Task: estimate the r2SCAN+rVV10 result for Lu,Nb-codoped polar orthorhombic HfO₂ (Pca2₁) with 6.25% Lu and 6.25% Nb on the cation sites (zero external stress, single Hf₂₈Lu₂Nb₂O₆₄ SQS cell, concerted ferroelectric switching via tetragonal geometry).
Answer: V/N_cation at the transition state 33.39 Å³ and calculated band gap (at the transition state) 3.67 eV

Q: What does B2GP-PLYP-D3(BJ)//ωB97X-D3(BJ) give for the gas-phase dissociative electron attachment e⁻ + TiCl3(acac) → TiCl2(acac)⁻ + Cl (acac: acetylacetonato) (remark: not checked against measurements; a ground state's spin is unsure)?
A: The thermochemical reaction threshold ΔE(0 K) is 1.88 eV.